Simulation summary

K4AuI2Cl (Cmmm) | BEEF-vdW (remark: doubtful: it includes the strain energy of another functional's geometry) | relative energy vs. P-1 ordering: 4.524 meV atom⁻¹